1. a-Ga-Zn-O (cation ratio Ga:Zn = 1:2), O atom (bonded to 4 Zn; 2.70 Å from the defect) at an O vacancy holding one H (charge -1; as H on metal; the missing O was bonded to 1 Ga and 3 Zn; nearest metals Ga at 1.8 Å, Zn at 2.1 Å, Zn at 2.2 Å, Zn at 2.8 Å and Zn at 3.2 Å): LAK on r²SCAN geometries (remark: such values missed their lab check; a learned potential made the glass; metals trap two of the electrons, and in HSE06 such forms are almost never as stable as charge +1) ¹⁷O quadrupole coupling constant (C_Q) -2.49 MHz
2. amorphous form of InGaZnO4, O atom (bonded to 1 In and 3 Zn; 3.02 Å from the defect) at interstitial H (charge +1; as a hydroxyl; nearest metals Zn at 2.6 Å, In at 2.6 Å, Ga at 2.6 Å, In at 2.7 Å and Zn at 2.8 Å): r2SCAN meta-GGA (remark: such values missed their lab check; a learned potential made the glass; includes a lasting rearrangement of the glass) ¹⁷O quadrupole coupling constant (C_Q) -2.46 MHz, quadrupolar asymmetry 0.21
3. amorphous In-Ga oxide (In:Ga = 2:1), O atom (bonded to 3 In; 3.24 Å from the defect) at an O vacancy holding one H (charge -1; as H on metal; the missing O was bonded to 2 In and 1 Ga; nearest metals Ga at 1.9 Å, In at 2.1 Å, In at 2.3 Å, In at 3.2 Å and Ga at 3.3 Å): r2SCAN meta-GGA (remark: such values missed their lab check; a learned potential made the glass; metals trap two of the electrons, and in HSE06 such forms are almost never as stable as charge +1) ¹⁷O quadrupole coupling constant (C_Q) 6.48 MHz, quadrupolar asymmetry 0.20
4. a-In-Zn-O (cation ratio In:Zn = 2:1), O atom (bonded to 4 Zn; 3.45 Å from the defect) at an O vacancy with one H 3.7 Å away (charge -1; as H on metal; the missing O was bonded to 1 In and 2 Zn; the metals nearest to the vacant site are Zn at 1.7 Å, In at 1.8 Å, Zn at 1.8 Å, Zn at 3.0 Å and In at 3.4 Å): r2SCAN meta-GGA (remark: such values missed their lab check; a learned potential made the glass; it may ionize in a larger cell; metals trap two of the electrons, and in HSE06 such forms are almost never as stable as charge +1) ¹⁷O quadrupole coupling constant (C_Q) 3.13 MHz, quadrupolar asymmetry 0.23
5. amorphous In-Ga oxide (In:Ga = 3:1), O atom (bonded to 4 In; 3.90 Å from the defect) at an O vacancy (charge +2; the missing O was bonded to 4 In; nearest metals In at 2.5 Å, In at 2.6 Å, In at 2.7 Å, In at 2.8 Å and Ga at 2.9 Å): HSE06 on r²SCAN geometries (remark: such values missed their lab check; a learned potential made the glass) ¹⁷O quadrupole coupling constant (C_Q) 2.96 MHz
6. a-Ga-Zn-O (cation ratio Ga:Zn = 5:1), O atom (bonded to 2 Ga and 1 Zn; to 3 Ga and 1 Zn without the defect; 3.11 Å from the defect) at an O vacancy holding one H (charge +1; as H on metal; the missing O was bonded to 3 Ga; nearest metals Ga at 1.8 Å, Ga at 2.3 Å, Ga at 3.1 Å, Zn at 3.1 Å and Ga at 3.5 Å): LAK on r²SCAN geometries (remark: such values missed their lab check; a learned potential made the glass) ¹⁷O quadrupole coupling constant (C_Q) 5.74 MHz
7. amorphous phase of In-Ga-Zn-O with 2:3:1 cation stoichiometry, O atom (bonded to 1 In and 2 Ga; 2.69 Å from the defect) at interstitial H (charge -1; as H on metal; nearest metals Ga at 1.6 Å, In at 1.9 Å, Ga at 2.9 Å, In at 3.3 Å and Ga at 3.4 Å): HSE06 on r²SCAN geometries (remark: such values missed their lab check; a learned potential made the glass; usually not the lowest form at this charge; includes a lasting rearrangement of the glass) ¹⁷O quadrupole coupling constant (C_Q) 5.69 MHz
8. amorphous phase of In-Ga-Zn-O with 3:2:1 cation stoichiometry, O atom (bonded to 4 In at 2.13 to 2.28 Å), defect-free quenched configuration #3: r²SCAN with semicore states (remark: such values missed their lab check; a learned potential made the glass) ¹⁷O quadrupole coupling constant (C_Q) 1.80 MHz
9. amorphous phase of In-Ga-Zn-O with 1:2:1 cation stoichiometry, O atom (bonded to 1 Ga and 2 Zn; 3.53 Å from the defect) at interstitial H (charge +1; as a hydroxyl; nearest metals Ga at 2.3 Å, Ga at 2.6 Å, In at 2.7 Å, Ga at 2.8 Å and In at 3.0 Å): LAK on r²SCAN geometries (remark: such values missed their lab check; a learned potential made the glass) ¹⁷O quadrupole coupling constant (C_Q) 4.71 MHz
10. amorphous phase of In-Ga-Zn-O with 1:3:2 cation stoichiometry, O atom (of a hydroxyl; neighbours Zn at 2.04 Å (which has 4 O), Ga at 2.13 Å (6 O), In at 2.47 Å (5 O); H at 0.971 Å; 0.97 Å from the defect) at interstitial H (charge -1; as a hydroxyl; nearest metals Zn at 2.4 Å, Ga at 2.4 Å, In at 2.7 Å, Zn at 2.8 Å and Zn at 2.8 Å): r2SCAN meta-GGA (remark: such values missed their lab check; a learned potential made the glass; metals trap two of the electrons, and in HSE06 such forms are almost never as stable as charge +1) ¹⁷O quadrupole coupling constant (C_Q) -6.68 MHz, quadrupolar asymmetry 0.48
11. amorphous In-Ga-Zn oxide (In:Ga:Zn = 2:1:1), O atom (bonded to 3 In and 1 Ga; to 2 In and 1 Ga without the defect; 3.04 Å from the defect) at an O vacancy with one H 3.4 Å away (charge -1; as H on metal; the missing O was bonded to 3 In and 1 Zn; the metals nearest to the vacant site are Ga at 1.6 Å, In at 1.7 Å, In at 2.4 Å, Zn at 3.0 Å and In at 3.6 Å): HSE06 on r²SCAN geometries (remark: such values missed their lab check; a learned potential made the glass; metals trap two of the electrons, and in HSE06 such forms are almost never as stable as charge +1) ¹⁷O quadrupole coupling constant (C_Q) 4.28 MHz
12. amorphous phase of In-Ga-Zn-O with 1:4:1 cation stoichiometry, O atom (bonded to 1 In, 2 Ga and 1 Zn; 3.97 Å from the defect) at interstitial H (charge -1; as a hydroxyl; nearest metals Ga at 2.4 Å, Zn at 2.5 Å, Ga at 2.8 Å, In at 2.8 Å and Zn at 3.0 Å): HSE06 on r²SCAN geometries (remark: such values missed their lab check; a learned potential made the glass; metals trap two of the electrons, and in HSE06 such forms are almost never as stable as charge +1) ¹⁷O quadrupole coupling constant (C_Q) 3.02 MHz
13. amorphous phase of In-Ga-Zn-O with 2:1:3 cation stoichiometry, O atom (bonded to 4 Zn; 3.70 Å from the defect) at interstitial H (charge -1; as a hydroxyl; nearest metals Zn at 2.3 Å, Zn at 2.4 Å, Zn at 2.5 Å, Zn at 2.6 Å and In at 2.8 Å): r2SCAN meta-GGA (remark: such values missed their lab check; a learned potential made the glass; metals trap two of the electrons, and in HSE06 such forms are almost never as stable as charge +1; includes a lasting rearrangement of the glass) ¹⁷O quadrupole coupling constant (C_Q) 2.33 MHz, quadrupolar asymmetry 0.60
14. amorphous form of In2O3, O atom (bonded to 3 In at 2.05 to 2.08 Å), defect-free quenched configuration #5: r²SCAN with semicore states (remark: such values missed their lab check; a learned potential made the glass) ¹⁷O quadrupole coupling constant (C_Q) 4.98 MHz
15. amorphous In-Zn oxide (In:Zn = 5:1), O atom (bonded to 4 In at 2.10 to 2.35 Å), defect-free, quenched sample 6: LAK on r²SCAN geometries (remark: such values missed their lab check; a learned potential made the glass) ¹⁷O quadrupole coupling constant (C_Q) 1.49 MHz
16. amorphous phase of In-Ga-Zn-O with 1:3:6 cation stoichiometry, O atom (bonded to 2 Ga and 1 Zn; 3.26 Å from the defect) at an O vacancy (charge 0; the missing O was bonded to 1 In, 1 Ga and 2 Zn; nearest metals In at 1.6 Å, Ga at 1.9 Å, Zn at 2.1 Å, Zn at 2.1 Å and Zn at 3.5 Å): HSE06 on r²SCAN geometries (remark: such values missed their lab check; a learned potential made the glass) ¹⁷O quadrupole coupling constant (C_Q) 4.37 MHz
17. amorphous phase of In-Ga-Zn-O with 1:1:2 cation stoichiometry, O atom (bonded to 4 Zn; 3.14 Å from the defect) at an O vacancy holding one H (charge -1; as H on metal; the missing O was bonded to 1 In, 1 Ga and 2 Zn; nearest metals In at 2.0 Å, Zn at 2.0 Å, Zn at 2.1 Å, Ga at 2.2 Å and Zn at 3.4 Å): LAK on r²SCAN geometries (remark: such values missed their lab check; a learned potential made the glass; metals trap two of the electrons, and in HSE06 such forms are almost never as stable as charge +1) ¹⁷O quadrupole coupling constant (C_Q) -1.16 MHz
18. a-Ga-Zn-O (cation ratio Ga:Zn = 2:1), O atom (bonded to 2 Ga and 1 Zn at 1.82 to 1.98 Å) (the lower in coupling of 2 such), defect-free quenched configuration #3: LAK on r²SCAN geometries (remark: such values missed their lab check; a learned potential made the glass; the sign means little, as η is near 1) ¹⁷O quadrupole coupling constant (C_Q) -4.00 MHz
19. amorphous phase of In-Ga-Zn-O with 10:1:1 cation stoichiometry, O atom (bonded to 4 In; 3.77 Å from the defect) at an O vacancy with one H 2.5 Å away (charge -1; as H on metal; the missing O was bonded to 2 In and 1 Ga; the metals nearest to the vacant site are In at 1.4 Å, Ga at 1.6 Å, In at 2.2 Å, In at 3.2 Å and In at 3.5 Å): HSE06 on r²SCAN geometries (remark: such values missed their lab check; a learned potential made the glass; metals trap two of the electrons, and in HSE06 such forms are almost never as stable as charge +1) ¹⁷O quadrupole coupling constant (C_Q) 1.17 MHz
20. a-In-Ga-O (cation ratio In:Ga = 1:5), O atom (bonded to 1 In and 2 Ga at 1.79 to 2.12 Å), defect-free quenched configuration #4: r²SCAN with semicore states (remark: such values missed their lab check; a learned potential made the glass) ¹⁷O quadrupole coupling constant (C_Q) 5.29 MHz
21. amorphous Ga2O3, O atom (bonded to 3 Ga; 2.84 Å from the defect) at interstitial H (charge -1; as a hydroxyl; nearest metals Ga at 2.4 Å, Ga at 2.5 Å, Ga at 2.7 Å, Ga at 2.9 Å and Ga at 3.2 Å): r2SCAN meta-GGA (remark: such values missed their lab check; a learned potential made the glass; metals trap two of the electrons; includes a lasting rearrangement of the glass) ¹⁷O quadrupole coupling constant (C_Q) 6.64 MHz, quadrupolar asymmetry 0.34
22. a-Ga-Zn-O (cation ratio Ga:Zn = 1:1), O atom (bonded to 3 Ga; 3.25 Å from the defect) at interstitial H (charge -1; as a hydroxyl; nearest metals Zn at 2.4 Å, Zn at 2.5 Å, Ga at 2.6 Å, Ga at 2.8 Å and Zn at 3.0 Å): r2SCAN meta-GGA (remark: such values missed their lab check; a learned potential made the glass; metals trap two of the electrons; includes a lasting rearrangement of the glass) ¹⁷O quadrupole coupling constant (C_Q) 6.18 MHz, quadrupolar asymmetry 0.14
23. a-In-Ga-O (cation ratio In:Ga = 1:1), O atom (neighbours Ga at 1.82 Å (which has 4 O), Ga at 2.00 Å (4 O), In at 2.16 Å (6 O), In at 2.31 Å (6 O); 2.33 Å from the defect) at an O vacancy holding one H (charge +1; as H on metal; the missing O was bonded to 1 In and 2 Ga; nearest metals Ga at 1.9 Å, In at 2.2 Å, Ga at 2.4 Å, Ga at 2.9 Å and Ga at 3.5 Å): LAK on r²SCAN geometries (remark: such values missed their lab check; a learned potential made the glass) ¹⁷O quadrupole coupling constant (C_Q) -3.37 MHz, quadrupolar asymmetry 0.17
24. amorphous In-Zn oxide (In:Zn = 1:3), O atom (bonded to 2 In and 1 Zn at 1.97 to 2.13 Å), defect-free, quenched sample 6: r²SCAN with semicore states (remark: such values missed their lab check; a learned potential made the glass) ¹⁷O quadrupole coupling constant (C_Q) 2.87 MHz